DFT results

Formula & Symmetry & System & Method & Remark & Result \\
\hline
BaIn2Sb & P4mm & neutral missing indium atom, 32-atom cell, from the pure elements & r²SCAN+SOC & doubtful: it includes the strain energy of another functional's geometry & defect formation energy 0.5 eV \\
C2N3Nb4V & P3m1 & neutral missing niobium atom (site 4 of 4), 40-atom cell, from the pure elements & PET-OMAD-S (machine-learned potential) & - & defect formation energy 4.7 eV \\
AuCa2Pd & - & slab model of the (010) surface, about 9 Å thick (on the ordered crystal's own axes), with Cu for the outermost Au & DFT-r2SCAN & doubtful & density of states within about 0.2 eV of the Fermi level 0.437 states/eV per atom \\
B2F2O3Sn & P31m & atomically thin sheet, 5 layers & rVV10 & - & cleavage energy 3.0 J/m² \\
CoI2O6 & P21 & (100) surface, 10.8 Å film & PET-OMat-S (machine-learned potential) & - & surface energy 0.5 J/m² \\
CaO8V3 & C2/m & (110) surface, 14.0 Å film & DFT-r2SCAN & - & electron affinity 4.7 eV \\
Al2Au7Mg & I4/mmm & (110) surface, 8.5 Å film & r²SCAN+SOC & doubtful: it includes the strain energy of another functional's geometry & surface energy 1.0 J/m² \\
BaCd2K2Te4 & P-1 & copper incorporated on the cadmium sublattice, 1 in 6 & DFT-PBEsol & - & substitution energy 1.4 eV \\
Se5Ti & Cmcm & bismuth incorporated on the selenium sublattice (3-fold site), 3.33% Bi & r²SCAN+D3(BJ) & doubtful: the moment doesn't fit the electron count, so bands are partly filled on this k-mesh & net spin moment of the cell 0.667 μB; largest spin moment on one atom 0.155 μB \\
AsAuSn & P3m1 & (11-20) surface, 5.9 Å film & SevenNet-0 (machine-learned potential) & - & surface energy 0.3 J/m² \\
Co5Ga3 & Cmmm & indium incorporated on the gallium sublattice (8-fold site), 1 in 12 & DFT-r2SCAN & - & density of states within about 0.4 eV of the Fermi level 0.539 states/eV per atom; spin polarisation near the Fermi level -27.30 %; net spin moment of the cell 24.34 μB; largest spin moment on one atom 2.189 μB \\
ordered In0.875Ga0.125Se & - & neutral missing indium atom (site 3 of 3) in a sheet, 32-atom cell & sX-LDA & - & computed widest gap near the Fermi level 1.080 eV; computed gap between filled and empty levels 0.000 eV \\
Ag2BaS4V & I222 & neutral missing vanadium atom, 32-atom cell & DFT-HSE06 & - & net spin moment of the cell 0.751 μB; largest spin moment on one atom 0.950 μB \\
SeTeTlY & P-6m2 & - & DFT-PBEsol & - & computed smallest direct gap 1.622 eV \\
Ag3GeSi2Y3 & P31m & antimony incorporated on the silicon sublattice, 1 in 6 & vdW-DF-C09 & - & density of states within about 0.4 eV of the Fermi level 0.237 states/eV per atom \\
BeH2 (beryllium hydride) & I-42d & (110) surface, 13.9 Å film & r²SCAN+rVV10 & - & ionization potential 7.9 eV \\